* hydroxylated m-ZrO$_{2}$(-111) slab with 4.5 bridge-bonded OH per nm² of surface, C atom (bonded to 3 H and Si; one of 3 alike) of intact adsorbed SiMe3(OEt), adsorbed at a surface density of 0.75 × 10¹⁴ per cm²: r2SCAN+rVV10 (remark: a bond of the surface opens) r(C-H) 1.09 Å, r(C-Si) 1.86 Å, z − z(top heavy atom of the adsorbate-free surface) 2.1 Å
* AuAl$_{2}$ in Fm-3m, #225: PBEsol + non-self-consistent spin-orbit coupling on rescaled r2SCAN geometries (remark: not checked against measurements) bulk Sharvin conductance per unit area in the [100] direction at 300 K 0.661 ×10¹⁵ S/m²